DFT results

crystal, space group, functional, result
Co₂MnB₃, Pnma, r2SCAN, magnetic moment 0.0 μB per atom
VScN₂, P6₃/mmc, r2SCAN, K0 272 GPa
KTe₃, Cmcm, rev-vdW-DF2, E_form -0.4 eV/atom
OsKCl₆, C2/m, r2SCAN, site magnetic moment (max.) 1.58 Bohr magnetons; magnetisation μ0M 0.00 T; energetic preference for ferromagnetism over the lowest-lying alternative ordering -17 meV per magnetic atom